Computed values

Compound; Space group; Case; Functional; Remark; Result
cubic TiNb₃; Fm3̄m, no. 225; -; r2SCAN; -; "N(E) within ~0.2 eV of E_F 1.761 states/eV per atom; ⟨v_F⟩ 4.167 10⁵ m/s"
Heusler Co₂MnSb; Fm3̄m, no. 225; -; WC; -; "N(E) within ~0.2 eV of E_F 0.578 states/eV per atom; ⟨v_F⟩ 3.202 10⁵ m/s; spin polarisation near the Fermi level -23.31 %; largest atomic spin magnetic moment 3.378 Bohr magnetons"
tetragonal TiZrMo₂Si₂; I4mm, no. 107; in the TiZrTa₂Si₂ lattice; N12; -; N(E) within ~0.2 eV of E_F 0.644 states/eV per atom
orthorhombic Ta₂WMo₃; Amm2, no. 38; -; r2SCAN; -; "N(E) within ~0.2 eV of E_F 0.480 states/eV per atom; free-carrier plasma energy averaged over all directions 7.307 eV; orientationally averaged ρλ figure of merit 8.204 10⁻¹⁶ Ω m²"
orthorhombic AuSn₂; Pnnm, no. 58; +4.5% biaxial strain parallel to (010); HSE06; -; "N(E) within ~0.2 eV of E_F 0.368 states/eV per atom; avg. in-plane stress (+ = tension) 2.141 GPa"
rhombohedral Al₄Sb₃As; R3̄m, no. 166; under 6 GPa pressure; HSEsol; -; N(E) within ~0.2 eV of E_F 0.322 states/eV per atom
orthorhombic PrNi₂SiGe; Cmcm, no. 63; -; PBEsol; not the ground state; "N(E) within ~0.2 eV of E_F 1.716 states/eV per atom; spin polarisation near the Fermi level 57.46 %; largest atomic spin magnetic moment 1.885 Bohr magnetons"
YLaRu2Sn2; P4mm; -; HSE06; -; N(E) within ~0.2 eV of E_F 0.514 states/eV per atom
monoclinic V₂Al₃; C2/m, no. 12; +2% axial strain along [001] at fixed cross-section; PBEsol; -; "N(E) within ~0.2 eV of E_F 0.423 states/eV per atom; E_strained − E_unstrained 4.195 meV atom⁻¹; uniaxial tensile stress (negative in compression) 4.628 GPa"
tetragonal Hf₄CN; I4̄m2, no. 119; -; PBEsol; -; "N(E) within ~0.2 eV of E_F 0.397 states/eV per atom; Hill-averaged shear modulus G_H 108.3 GPa; E_Hill 270.5 GPa; elastic modulus C11 376.5 GPa; elastic modulus C12 107.9 GPa; elastic modulus C13 94.70 GPa"
Pd3Cu5; Cmmm; +1.6% uniaxial strain along [001]; PBEsol; -; "N(E) within ~0.2 eV of E_F 0.450 states/eV per atom; E_strained − E_unstrained 0.745 meV atom⁻¹; uniaxial tensile stress (negative in compression) 1.335 GPa"
trigonal Hf₃C₂F; P3̄m1, no. 164; -; r2SCAN; -; N(E) within ~0.2 eV of E_F 0.290 states/eV per atom
Ta3Mg; P4/mmm; -; r2SCAN+SOC; -; "N(E) within ~0.2 eV of E_F 0.753 states/eV per atom; ⟨v_F⟩ 3.689 10⁵ m/s"
hexagonal LaPtCu₄; P6̄m2, no. 187; -; PBEsol; -; "N(E) within ~0.2 eV of E_F 0.466 states/eV per atom; Hill-averaged shear modulus G_H 43.22 GPa; E_Hill 116.9 GPa; elastic modulus C11 188.3 GPa; elastic modulus C12 103.2 GPa; elastic modulus C13 96.54 GPa"
orthorhombic Ti₃Ta; Cmcm, no. 63; in the Ti₃V lattice; WC; -; N(E) within ~0.2 eV of E_F 1.240 states/eV per atom
trigonal V₂ZrS₅Te; P3m1, no. 156; -; r2SCAN+D3(BJ); -; "N(E) within ~0.2 eV of E_F 0.228 states/eV per atom; spin polarisation near the Fermi level 41.84 %; largest atomic spin magnetic moment 1.198 Bohr magnetons"
monoclinic TiSnS₂Se₂; Pm, no. 6; under 6 GPa pressure; TM; -; N(E) within ~0.2 eV of E_F 0.221 states/eV per atom
hexagonal WV₃C₄; P6̄m2, no. 187; -; HSE12; -; N(E) within ~0.2 eV of E_F 0.428 states/eV per atom
Sr6AsN; C2/m; -3% uniaxial strain along [100]; LDA; -; "N(E) within ~0.2 eV of E_F 0.737 states/eV per atom; E_strained − E_unstrained 4.299 meV atom⁻¹; uniaxial tensile stress (negative in compression) -1.313 GPa"
cubic Hf₂VW; Fm3̄m, no. 225; in the Nb₂VW lattice; optPBE-vdW; -; "N(E) within ~0.2 eV of E_F 1.421 states/eV per atom; ⟨v_F⟩ 3.907 10⁵ m/s; spin polarisation near the Fermi level -12.54 %; largest atomic spin magnetic moment 1.604 Bohr magnetons"
tetragonal SrMgSi; P4₂/mmc, no. 131; -; HLE17; -; N(E) within ~0.2 eV of E_F 0.132 states/eV per atom
hexagonal Ga₂O; P6₃mc, no. 186; -; r2SCAN+rVV10; -; N(E) within ~0.2 eV of E_F 0.121 states/eV per atom
TiV5; C2/m; -; r2SCAN; -; N(E) within ~0.2 eV of E_F 1.641 states/eV per atom
ZrTa2NbB4; Pmm2; -; HSE06; -; N(E) within ~0.2 eV of E_F 0.196 states/eV per atom